Q: What does rev-vdW-DF2 give for CH2NCH adsorbed on Al/Cu-terminated η2-CuAl(001) (axes b < c < a)?
A: The shortest C–Al bond length between adsorbate and surface is 2.00 Å, the shortest N–Al bond length between adsorbate and surface is 1.98 Å, the maximum C-H bond length within the adsorbate is 1.11 Å and the maximum C-N bond length within the adsorbate is 1.44 Å.